First-principles data

At the r²SCAN level, (111) cleavage of strontium titanium oxide (SrTiO3) [Pm-3m] (cubic perovskite, asymmetric cleavage splitting one layer's atoms between the two halves, one face O-terminated, the other Sr+O-terminated) (remark: in r2SCAN the structure is unstable, or nearly so, even before it's strained; this cut was chosen for its relaxed work, and a flat one may break fewer bonds) shows a number of broken bonds per unit area of 41.6 per nm².